First-principles data

formula & system & theory & remark & energy of the heaped or upright form relative to the flat-lying form [eV] \\
\hline
Al_4 cluster on α-cristobalite SiO$_2$(101) (2.4 OSiMe3/nm², 2.4 OH/nm²) & not reacted with the substrate & r2SCAN+rVV10 & this method missed its lab check; may include a change of the surface itself; an atom lies within the surface; rests on an intact structure that is metastable against reacting with the surface; the flat form isn't level & -0.62 \\
adsorbed niobium cluster of 6 atoms on clean monoclinic HfO$_2$($\bar{1}$11) & not reacted with the substrate & PBEsol & the same calculation in r2SCAN+rVV10 missed its lab check; the flat form isn't level & -0.99 \\
Zn_3/1T-SnS$_2$ (monolayer) & not reacted with the substrate & rev-vdW-DF2 & the same calculation in r2SCAN+rVV10 missed its lab check; the flat form isn't level & 0.00 \\
3-atom Mg cluster adsorbed on Si(111) whose top Si atoms each carry one CH$_3$ & not reacted with the substrate & r2SCAN+rVV10 & this method missed its lab check & 0.16 \\